DFT results

At the r²SCAN+rVV10 level, P63/mmc WSe2(0001) on P212121 KAs(010) shows a work of separation of 0.226 J/m², a shortest interatomic distance across the interface of 3.20 Å and an interface dipole Δ of 1.71 eV.